Computed values

Crystal & Space group & Functional & Number of interstitial electrons per formula unit \\
\hline
rhombohedral LaSc$_2$Zr & R3m & r2SCAN meta-GGA & 0.07 \\